Crystal	System	Method	Remark	Change in transition-state energy from the clean surface, with both energies relative to the gas [eV]
acac ligand detachment from Ru(acac)3* to give Ru(acac)2* + acac* on Ru(0001) with Al preadsorbed at 13.2 × 10¹⁴ atoms/cm²	1.59 nm² cell, acac: acetylacetonate	rev-vdW-DF2	this method missed its lab check on clean surfaces' barriers; the surface itself rearranges; the search may have missed a lower arrangement of the layer; DFT didn't follow the whole path; the clean surface's value is doubtful	0.66